{"compound": "Ba3Sn2RuO9", "space_group": "P4/mmm", "system": "(001) surface", "method": "DFT-r2SCAN", "r2SCAN E_ads(H2O, molecular) [eV]": -0.85}
{"compound": "MoIrPt2", "space_group": "C2/m", "system": "(001) surface", "method": "DFT-r2SCAN", "r2SCAN E_ads(H2O, molecular) [eV]": -0.55}
{"compound": "LaNi6Ge4", "space_group": "P-6m2", "system": "(20-21) surface", "method": "DFT-r2SCAN", "r2SCAN E_ads(H2O, molecular) [eV]": -0.87}
{"compound": "Sc2RhAu2 (001)", "space_group": "I4/mmm, #139", "method": "DFT-r2SCAN", "r2SCAN E_ads(H2O, molecular) [eV]": -0.24}
{"compound": "Ni7Ge3 (001)", "space_group": "C2/c, #15", "method": "DFT-r2SCAN", "r2SCAN E_ads(H2O, molecular) [eV]": -0.51}
{"compound": "Hf3In2N2 (0001)", "space_group": "R-3m, #166", "method": "DFT-r2SCAN", "r2SCAN E_ads(H2O, molecular) [eV]": -0.27}
{"compound": "Mg2Ti3N2 (0001)", "space_group": "P6_3/mmc, #194", "method": "DFT-r2SCAN", "r2SCAN E_ads(H2O, molecular) [eV]": -0.38}
{"compound": "BaCu9Ge4 (001)", "space_group": "I4/mcm, #140", "method": "DFT-r2SCAN", "r2SCAN E_ads(H2O, molecular) [eV]": -0.66}